Compound & System & Functional & Remark & Result \\
\hline
clean Ru(0001) surface & reaction C4H9S* → C4H8 + SH* at a full inhibitor layer of butanethiol (bound by BuSH → C4H9S* + ½ H2; 5.7 per nm²), 1.57 nm² cell & transition-state theory on rev-vdW-DF2//r²SCAN+rVV10 & r2SCAN+rVV10 missed its lab check on layers' densities and losses; a lower path may exist; with estimated vibrations & Arrhenius activation energy of the forward reaction (250 °C) 1.54 eV; log10 of the rate constant of the forward reaction in s⁻¹ (250 °C) -1.8 \\
amorphous Si3N4 with 4.3 NH2 and 4.3 NH per nm² & reaction C3H4F3S* → C3H3F3 + S* + H* at a full inhibitor layer of CF3C2H4SH (bound by CF3C2H4SH + NH2* → C3H4SF3* + NH3; 3.4 per nm²), 1.16 nm² cell & transition-state theory on HSE06-D3(BJ)//r²SCAN+rVV10 & r2SCAN+rVV10 missed its lab check on layers' densities and losses; its edge-sharing tetrahedra may be unusually reactive; one patch of a glass that a learned potential made; the slab has a lower form & Arrhenius activation energy of the forward reaction (250 °C) 2.01 eV; log10 of the rate constant of the forward reaction in s⁻¹ (250 °C) -6.4; log10 of the reverse rate constant in s⁻¹ (250 °C) 3.2 \\
clean W(110) surface & reaction C4H10N* → C4H9N + H* at a full inhibitor layer of butylamine (bound by BuNH2 → C4H10N* + ½ H2; 6.1 per nm²), 1.48 nm² cell & transition-state theory on rev-vdW-DF2//r²SCAN+rVV10 & r2SCAN+rVV10 missed its lab check on layers' densities and losses & Arrhenius activation energy of the forward reaction (250 °C) 0.84 eV; log10 of the rate constant of the forward reaction in s⁻¹ (250 °C) 5.0; log10 of the reverse rate constant in s⁻¹ (250 °C) 8.2; Arrhenius activation energy of desorption of the gaseous product (250 °C) 1.05 eV; log10 of the rate constant of desorption of the gaseous product in s⁻¹ (250 °C) 9.8 \\
amorphous HfO2 with 6.7 OH per nm² & reaction C2H5* → C2H4 + H* at a full inhibitor layer of iodoethane (bound by EtI → C2H5* + I*; 1.7 per nm²), 1.19 nm² cell & transition-state theory on HSE06-D3(BJ)//r²SCAN+rVV10 & r2SCAN+rVV10 missed its lab check on layers' densities and losses; one patch of a glass that a learned potential made & Arrhenius activation energy of the forward reaction (250 °C) 2.14 eV; log10 of the rate constant of the forward reaction in s⁻¹ (250 °C) -7.6; log10 of the reverse rate constant in s⁻¹ (250 °C) 1.3; Arrhenius activation energy of desorption of the gaseous product (250 °C) 0.45 eV; log10 of the rate constant of desorption of the gaseous product in s⁻¹ (250 °C) 10.8 \\
amorphous SiO2 with 4.1 OH per nm² & reaction C5H13O2Si* + H* → C3H8 + C2H6O2Si* at a full inhibitor layer of trimethoxy(propyl)silane (bound by Si(nPr)(OMe)3 + H* → SiC5H13O2* + CH4O; 2.8 per nm²), 1.45 nm² cell & transition-state theory on optB88-vdW//r²SCAN+rVV10 & r2SCAN+rVV10 missed its lab check on layers' densities and losses; a higher saddle may lie on the way; one patch of a glass that a learned potential made; the slab has a lower form & Arrhenius activation energy of the forward reaction (250 °C) 2.54 eV; log10 of the rate constant of the forward reaction in s⁻¹ (250 °C) -11.9; log10 of the reverse rate constant in s⁻¹ (250 °C) -20.4 \\
a-TiO$_2$ with an OH site density of 4.1 sites/nm² & reaction C5H13O2Si* + H* → C3H8 + C2H6O2Si* at a full inhibitor layer of trimethoxy(propyl)silane (bound by Si(nPr)(OMe)3 + H* → SiC5H13O2* + CH4O; 2.0 per nm²), 1.46 nm² cell & transition-state theory on rev-vdW-DF2//r²SCAN+rVV10 & r2SCAN+rVV10 missed its lab check on layers' densities and losses; a higher saddle may lie on the way; one patch of a glass that a learned potential made; other bonds change too & Arrhenius activation energy of the forward reaction (250 °C) 1.76 eV; log10 of the rate constant of the forward reaction in s⁻¹ (250 °C) -3.5; log10 of the reverse rate constant in s⁻¹ (250 °C) -6.3 \\
a-Al$_2$O$_3$ with an OH site density of 7.2 sites/nm² & reaction C5H7O2* + H* → Hacac at a full inhibitor layer of acetylacetone (enol) (bound by Hacac + OH* → C5H7O2* + H2O; 3.6 per nm²), 1.11 nm² cell & transition-state theory on rev-vdW-DF2//r²SCAN+rVV10 & r2SCAN+rVV10 missed its lab check on layers' densities and losses; one patch of a glass that a learned potential made; the slab has a lower form & Arrhenius activation energy of the forward reaction (250 °C) 1.09 eV; log10 of the rate constant of the forward reaction in s⁻¹ (250 °C) 2.9; log10 of the reverse rate constant in s⁻¹ (250 °C) 7.8 \\
clean Mo(110) surface & reaction C5H9O* → C4H9* + CO* at a full inhibitor layer of pivalic acid (bound by tBuCOOH → C5H9O* + O* + ½ H2; 2.6 per nm²), 1.54 nm² cell & transition-state theory on r²SCAN+rVV10 & this method missed its lab check on layers' densities and losses & Arrhenius activation energy of the forward reaction (250 °C) 1.69 eV; log10 of the prefactor of the forward reaction in s⁻¹ (250 °C) 13.3; log10 of the rate constant of the forward reaction in s⁻¹ (250 °C) -3.0; log10 of the forward rate per site in s⁻¹, ignoring the reverse reaction (250 °C) -3.0 \\
Cu$_2$O(100) with 5.6 bridging OH per 100 Å² (model for the native oxide on copper) & reaction C6H11O* + H* → C6H12O at a full inhibitor layer of 3-hexyne (bound by hexyne + H* → C6H11*; 2.8 per nm²), 1.43 nm² cell & transition-state theory on optB88-vdW//r²SCAN+rVV10 & r2SCAN+rVV10 missed its lab check on layers' densities and losses & Arrhenius activation energy of the forward reaction (250 °C) 1.37 eV; log10 of the rate constant of the forward reaction in s⁻¹ (250 °C) -0.9; log10 of the reverse rate constant in s⁻¹ (250 °C) 12.7; Arrhenius activation energy of desorption of the gaseous product (250 °C) 1.47 eV; log10 of the rate constant of desorption of the gaseous product in s⁻¹ (250 °C) 5.0 \\